Calculated properties

gaseous Hf(iPr)(OMe)3, name: isopropyltrimethoxohafnium by G0W0@ωB97X-D3(BJ)//ωB97X-D3(BJ) (remark: not checked against measurements) → binding energy of occupied level 13, counted from the highest, with levels of like energy grouped 15.4 eV, binding energy of occupied level 14, counted from the highest, with levels of like energy grouped 15.7 eV, binding energy of occupied level 15, counted from the highest, with levels of like energy grouped 18.2 eV, binding energy of occupied level 16, counted from the highest, with levels of like energy grouped 21.8 eV, binding energy of occupied level 17, counted from the highest, with levels of like energy grouped 21.9 eV, binding energy of occupied level 18, counted from the highest, with levels of like energy grouped 23.9 eV
gaseous AlMe(iPr), name: isopropyl(methyl)aluminium by G0W0@ωB97X-D3(BJ)//ωB97X-D3(BJ) (remark: not checked against measurements) → binding energy of occupied level 13, counted from the highest, with levels of like energy grouped 22.0 eV, binding energy of occupied level 14, counted from the highest, with levels of like energy grouped 24.4 eV
gaseous W(CO)4(NCMe), name: (acetonitrile)tetracarbonyltungsten by G0W0@ωB97X-D3(BJ)//ωB97X-D3(BJ) (remark: not checked against measurements) → binding energy of occupied level 13, counted from the highest, with levels of like energy grouped 16.2 eV, binding energy of occupied level 14, counted from the highest, with levels of like energy grouped 16.7 eV, binding energy of occupied level 15, counted from the highest, with levels of like energy grouped 17.4 eV, binding energy of occupied level 16, counted from the highest, with levels of like energy grouped 18.4 eV, binding energy of occupied level 17, counted from the highest, with levels of like energy grouped 19.0 eV, binding energy of occupied level 18, counted from the highest, with levels of like energy grouped 19.3 eV
gaseous InEt(hmds), name: (bis(trimethylsilyl)amido)(ethyl)indium by G0W0@ωB97X-D3(BJ)//ωB97X-D3(BJ) (remark: not checked against measurements) → binding energy of occupied level 13, counted from the highest, with levels of like energy grouped 13.3 eV, binding energy of occupied level 14, counted from the highest, with levels of like energy grouped 13.6 eV, binding energy of occupied level 15, counted from the highest, with levels of like energy grouped 14.0 eV, binding energy of occupied level 16, counted from the highest, with levels of like energy grouped 14.3 eV, binding energy of occupied level 17, counted from the highest, with levels of like energy grouped 14.5 eV, binding energy of occupied level 18, counted from the highest, with levels of like energy grouped 15.1 eV
gaseous Hf(NiPr2)(OMe)3, name: (diisopropylamido)trimethoxohafnium by G0W0@ωB97X-D3(BJ)//ωB97X-D3(BJ) (remark: not checked against measurements) → binding energy of occupied level 13, counted from the highest, with levels of like energy grouped 14.4 eV, binding energy of occupied level 14, counted from the highest, with levels of like energy grouped 14.8 eV, binding energy of occupied level 15, counted from the highest, with levels of like energy grouped 15.1 eV, binding energy of occupied level 16, counted from the highest, with levels of like energy grouped 15.3 eV, binding energy of occupied level 17, counted from the highest, with levels of like energy grouped 15.3 eV, binding energy of occupied level 18, counted from the highest, with levels of like energy grouped 15.7 eV
gaseous VH(vinyl)3, name: hydridotrivinylvanadium by G0W0@ωB97X-D3(BJ)//ωB97X-D3(BJ) (remark: not checked against measurements) → binding energy of occupied level 13, counted from the highest, with levels of like energy grouped 14.4 eV, binding energy of occupied level 14, counted from the highest, with levels of like energy grouped 14.8 eV, binding energy of occupied level 15, counted from the highest, with levels of like energy grouped 16.2 eV, binding energy of occupied level 16, counted from the highest, with levels of like energy grouped 16.5 eV, binding energy of occupied level 17, counted from the highest, with levels of like energy grouped 18.0 eV, binding energy of occupied level 18, counted from the highest, with levels of like energy grouped 18.0 eV
gaseous RhO2, name: rhodium dioxide by G0W0@ωB97X-D3(BJ)//ωB97X-D3(BJ) (remark: not checked against measurements) → binding energy of occupied level 13, counted from the highest, with levels of like energy grouped 28.6 eV, binding energy of occupied level 14, counted from the highest, with levels of like energy grouped 30.2 eV
gaseous BCl2(O2CH), name: dichloro(formato)borane by G0W0@ωB97X-D3(BJ)//ωB97X-D3(BJ) (remark: not checked against measurements) → binding energy of occupied level 13, counted from the highest, with levels of like energy grouped 22.8 eV, binding energy of occupied level 14, counted from the highest, with levels of like energy grouped 25.9 eV, binding energy of occupied level 15, counted from the highest, with levels of like energy grouped 26.7 eV, binding energy of occupied level 16, counted from the highest, with levels of like energy grouped 32.6 eV, binding energy of occupied level 17, counted from the highest, with levels of like energy grouped 34.8 eV